HSE gives Ru at an interstitial site in 4H-silicon carbide in P63mc (4H polytype, charge +1, spin 1/2, about Cs symmetry, nucleus: Si with 4 C at 1.78 to 2.01 Å and 1 Ru at 2.17 Å, 2.17 Å from the atom with the most spin, mean of 2 alike) a spin density integrated over the atom's Voronoi cell of 0.034 electrons and a p-orbital spin population in the atom's PAW sphere of 0.018 electrons. PBEsol on HSE06 geometries gives Sr on Hf's site next to Sr on Hf's site in HfZrO4 in Pc (polar orthorhombic phase, Hf and Zr in alternate (001) planes, charge -1, spin 1/2, about C1 symmetry, nucleus: Hf with 7 O at 2.03 to 2.22 Å, 2.11 Å from the atom with the most spin) (remark: this charge is never the stable one) a spin density integrated over the atom's Voronoi cell of -0.009 electrons. PBEsol on HSE06 geometries gives the Sr–W complex (Sr_Hf–W_Hf) in m-hafnium dioxide (charge -2, spin 1, about C1 symmetry, nucleus: Hf with 7 O at 1.95 to 2.35 Å, 3.43 Å from the atom with the most spin) a spin density integrated over the atom's Voronoi cell of 0.026 electrons. PBEsol on HSE06 geometries predicts that the Hf–Hf complex (Hf_Al–Hf_Al) in corundum (aluminium oxide) (charge 0, spin 1, about Ci symmetry, nucleus: Hf with 6 O at 2.05 to 2.17 Å, part of the defect and with the most spin, mean of 2 alike) (remark: the ground state is unsure) has a spin density integrated over the atom's Voronoi cell of 0.667 electrons.